Crystal; Space group; System; Theory; Remark; Result; expt.
K2NaLiSe2; P-4m2; -; DFT (PBEsol); -; static permittivity 9.7; -
Ti₄AsN₂S; P-6m2, #187; -; DFT (PBEsol); -; volume 12.1 Å³ per atom; -
MgNa₂SiSe₄; I-42m, #121; -; DFT (PBEsol); -; bulk modulus 33 GPa; -
Cd₃SeSTe; C222₁, #20; -; DFT-LDA; -; bulk modulus 54 GPa; -
WPt₂Cu; P4/mmm, #123; -; r2SCAN meta-GGA; -; energy of formation -0.27 eV per atom; -
Fe₆ZnSi; P4/mmm, #123; on the lattice of Fe6SnSi; r2SCAN meta-GGA; doubtful: it relaxed to a cell whose proportions differ from the given one's by over 8%; net moment 1.93 μB per atom; -
ordered PdAl₀.₅Ga₀.₅Te₄; P-1, #2; -; DFT (PBEsol); -; volume 24.9 Å³ per atom; -
LaAlTa₂O₈; P2/m, #10; -; HLE17; -; hole mass (harmonic mean over directions) 2.884 m_e; -
Au₃Cd₂; I4/mmm, #139; -; DFT (PBEsol); doubtful: it relaxed to a cell whose proportions differ from the given one's by over 8%; density of states within about 0.2 eV of the Fermi level 0.273 states/eV per atom; -
SrIrCuZn; R3m, #160; -1.5% uniaxial strain along [1-100]; r2SCAN+SOC; -; volume 21.1 Å³ per atom; -
Bi₂S₃; R-3c, #167; -; TASK; -; computed smallest direct gap 2.122 eV; Bi2S3 (Pnma): smallest direct gap = 1.7 eV (electrodeposited film)
KNa₂CuO₂; I4mm, #107; -; r2SCANh; -; computed band gap 2.91 eV; -